{"compound": "bare GaN(10-10) facet", "system": "reaction MoO2Cl2 → MoO2Cl* + Cl* (dissociative adsorption), 0.99 nm² cell", "method": "r2SCAN+rVV10", "new Mo-N bond length in the product [Å]": 2.31, "new Cl-Ga bond length in the product [Å]": 2.15}
{"compound": "β-Si3N4 (0001) surface with NH2 and NH densities of 6.0 and 6.0 nm⁻², respectively", "system": "reaction N-H* + Mo(NtBu)2(NMe2)2 → N-Mo(NtBu)2(NMe2)* + HNMe2 (first ligand exchange), 1.50 nm² cell", "method": "r2SCAN+rVV10", "new Mo-N bond length in the product [Å]": 1.97}
{"compound": "amorphous Si2N2O (1.7 NH2/nm², 3.4 OH/nm², 3.4 NH/nm²)", "system": "reaction MoF6 → MoF5* + F* (opening one of the surface's Si-N bonds), 1.18 nm² cell", "method": "r2SCAN+rVV10", "remark": "its edge-sharing tetrahedra may be unusually reactive; one patch of a glass that a learned potential made; the slab has a lower form", "newly formed Mo-N bond length in the product [Å]": 1.91, "newly formed F-Si bond length in the product [Å]": 1.59}
{"compound": "α-cristobalite SiO2(101) terminated by 4.9 non-geminal single silanol groups per nm²", "system": "reaction O-Mo(NtBu)2(NMe2)* + NH3 → O-Mo(NtBu)2(NH2)* + HNMe2 (co-reactant's ligand exchange; following O-H* + Mo(NtBu)2(NMe2)2 → O-Mo(NtBu)2(NMe2)* + HNMe2; the grafted Mo is bonded to one O of the surface), 1.63 nm² cell", "method": "r2SCAN+rVV10", "new Mo-N bond length in the product [Å]": 1.94}